formula, case, functional, remark, result
Fm-3m Cu(110) on F-43m BP(110), -, r2SCAN+rVV10 with HSE06 band edges, this method failed a lab check: a barrier's change between two metals on one substrate, electron barrier 1.17 eV; hole barrier 0.78 eV
a-Hf0.9Si0.1O2 on top of InP, -, r2SCAN with hybrid band edges, a learned potential made the glass; this method failed its lab check, electron barrier 2.869 eV; hole barrier 2.281 eV
baddeleyite-type HfO2(001)/Cr(110) interface, -, r2SCAN+rVV10 with HSE06 band edges, -, electron barrier 1.55 eV
AlN(10−10)/Co(0001) interface, -, r2SCAN+rVV10 with HSE06 band edges, -, electron barrier 3.02 eV
V6C5(0001) [P3112]/SrCO3(100) [Pnma], -, r2SCAN+rVV10 with HSE06 band edges, this method failed a lab check: a barrier's change between two metals on one substrate, electron barrier 2.47 eV; hole barrier 3.93 eV
V3Pd on top of GaN(0001), -, r2SCAN with HSE06 band edges, this method failed its lab check, electron barrier 0.47 eV; hole barrier 2.68 eV
TaIr3(110) [Pm-3m]/CaBr2(010) [Pnnm], -, r2SCAN+rVV10 with HSE06 band edges, this method failed a lab check: a barrier's change between two metals on one substrate, electron barrier 2.80 eV; hole barrier 3.09 eV
YSi(010) [Cmcm]/B4C(010) [Cm], -, r2SCAN+rVV10 with HSE06 band edges, this method failed a lab check: a barrier's change between two metals on one substrate, electron barrier 2.07 eV; hole barrier 1.71 eV
ScPt on GaSb(110), -, r2SCAN with HSE06 band edges, this method failed its lab check, electron barrier 0.29 eV; hole barrier 0.25 eV
Y on top of GaSb(100), -, r2SCAN with HSE06 band edges, this method failed a lab check: a barrier's change between two contacts on one III–V crystal; this method failed a lab check: a barrier's change between two nitrides or other such compounds on Si or Ge, electron barrier 0.03 eV; hole barrier 0.50 eV
Zr impurity at the Pt site of the PtSi(001)/Si(001) heterointerface, areal density 0.84 × 10¹⁴ cm⁻², hybrid DFT (HSE06), an idealized interface; the same calculation in r2SCAN failed its lab check, electron barrier 0.86 eV; hole barrier 0.29 eV
ZrRh3(111) [Pm-3m]/Si2N2O(100) [Cmc21], -, r2SCAN+rVV10 with HSE06 band edges, this method failed a lab check: a barrier's change between two metals on one substrate, electron barrier 4.25 eV; hole barrier 2.40 eV
Sc2C(01-11) [P-3m1]/Cu2HgGeS4(110) [I-42m], -, r2SCAN+rVV10 with HSE06 band edges, this method failed a lab check: a barrier's change between two metals on one substrate, electron barrier 0.17 eV; hole barrier 0.92 eV
NdMg2(110) [Fd-3m]/BeS(110) [F-43m], -, r2SCAN+rVV10 with HSE06 band edges, this method failed a lab check: a barrier's change between two metals on one substrate; 4f levels left out, electron barrier 1.23 eV; hole barrier 2.85 eV
Nb(110) on Sc2O3(110) (bixbyite structure), -, r2SCAN+rVV10 with HSE06 band edges, -, electron barrier 1.53 eV
WC(11-20) [P-6m2]/Ba3SiO5(110) [I4/mcm], -, r2SCAN+rVV10 with HSE06 band edges, this method failed a lab check: a barrier's change between two metals on one substrate, electron barrier 1.98 eV; hole barrier 2.96 eV
TiNi2Ga on top of InGaP2(110), -, r2SCAN with HSE06 band edges, this method failed its lab check, electron barrier 0.51 eV; hole barrier 1.22 eV
a-Nb0.9Hf0.1O2.45 on top of Ge7Sn, -, r2SCAN with hybrid band edges, a learned potential made the glass; this method failed its lab check, electron barrier 1.441 eV; hole barrier 3.893 eV
Ta2Te3(20-1) [C2/m]/AlGa3N4(010) [Cm] [wurtzite (11-20)], -, r2SCAN+rVV10 with HSE06 band edges, this method failed a lab check: a barrier's change between two metals on one substrate, electron barrier 2.16 eV; hole barrier 1.57 eV
Ta2Se contact to monolayer MoS2, -, r2SCAN+rVV10 with HSE06 band edges, "this method failed a lab check: a barrier's change between two contacts, against spectra", electron barrier 0.167 eV; hole barrier 1.911 eV
Bi on top of Ga2AsP(110), -, r2SCAN with HSE06 band edges, this method failed a lab check: a barrier's change between two contacts on one III–V crystal; this method failed a lab check: a barrier's change between two nitrides or other such compounds on Si or Ge, electron barrier 1.17 eV; hole barrier 0.63 eV
TbZn(110) [Pm-3m]/SrY2O4(001) [Pnma], -, r2SCAN+rVV10 with HSE06 band edges, this method failed a lab check: a barrier's change between two metals on one substrate; 4f levels left out, electron barrier 0.31 eV; hole barrier 4.99 eV
Fm-3m Ir(100) on I4mm BaSrTi2O6(110) [perovskite (100)], -, r2SCAN+rVV10 with HSE06 band edges, this method failed a lab check: a barrier's change between two metals on one substrate, electron barrier 0.53 eV; hole barrier 2.78 eV
"silver contact on GaAs, Ag(110)/GaAs(110), with magnesium on the gallium site at the interface", areal density 2.2 × 10¹⁴ cm⁻², hybrid DFT (HSE06), an idealized interface; the same calculation in r2SCAN failed its lab check on Si and Ge, electron barrier 0.98 eV; hole barrier 0.37 eV
RuZn3 on top of InAs(100), -, r2SCAN with HSE06 band edges, this method failed its lab check, electron barrier -0.43 eV; hole barrier 0.68 eV
TiAl2 on top of diamond(100), -, r2SCAN with HSE06 band edges, this method failed its lab check, electron barrier 3.95 eV; hole barrier 1.35 eV
YF3(010)/Sb(0001) interface, -, r2SCAN+rVV10 with HSE06 band edges, -, electron barrier 3.95 eV
TiGa3(001) [I4/mmm]/InP(100) [F-43m], -, r2SCAN+rVV10 with HSE06 band edges, this method failed a lab check: a barrier's change between two metals on one substrate, electron barrier 0.67 eV; hole barrier 0.71 eV
a-Sc0.9Nd0.1O1.5 on top of GaN, -, r2SCAN with hybrid band edges, a learned potential made the glass; this method failed a lab check: barrier for electrons; 4f levels left out, electron barrier 1.822 eV
ScNiSi on top of Si(100), -, r2SCAN with HSE06 band edges, this method failed its lab check, electron barrier 0.17 eV; hole barrier 0.95 eV
Nb2Se3(10-1) [P21/m]/InGaAs2(100) [P-4m2] [zincblende (110)], -, r2SCAN+rVV10 with HSE06 band edges, this method failed a lab check: a barrier's change between two metals on one substrate, electron barrier 0.31 eV; hole barrier 0.25 eV
ZrIr3(110) [Pm-3m]/SiO2(100) [P41212], -, r2SCAN+rVV10 with HSE06 band edges, this method failed a lab check: a barrier's change between two metals on one substrate, electron barrier 3.92 eV; hole barrier 3.64 eV